First-principles data

Compound	Space group	Functional	Remark	Result
LiVO3	C2	r²SCAN+U	-	formation energy -2.37 eV/atom
hexagonal Cs₃BO₃ (cesium orthoborate)	P6₃/m	a fit to the RPA's screening (on r²SCAN's bands)	-	inverse range of the screening 1.28 Å⁻¹
orthorhombic Rb₂KFe₂S₄	Cmcm	DFT-r2SCAN	-	formation energy -1.08 eV/atom
orthorhombic Rb₂HfAs₂	Ibam	DFT-PBE	-	net magnetic moment 0.00 μB/atom
orthorhombic CaMg₂CdS₄	Pmn2₁	DFT-HSE06	-	volume 25.3 Å³/atom
rhombohedral NiMnI₂	R3m	r²SCAN+rVV10	-	volume 25.7 Å³/atom
orthorhombic ScMgNi₂Al₄	Amm2	DFT-r2SCAN	-	bulk modulus 104 GPa
orthorhombic VCoB₂	Amm2	DFT-r2SCAN	the magnetic order is undecided	net magnetic moment 0.38 μB/atom
monoclinic KBi₂FeO₆	P2₁	DFT-r2SCAN	-	net magnetic moment 0.00 μB/atom
monoclinic Rb₂CuAuSe₂	P2/m	DFT-r2SCAN	-	calculated least direct gap 1.78 eV
tetragonal ZrNi₂ZnSb₂	P4̄m2	DFT-PBE	-	formation energy -0.47 eV/atom
trigonal RbFeW₂O₈	P3̄m1	DFT-r2SCAN	-	formation energy -2.19 eV/atom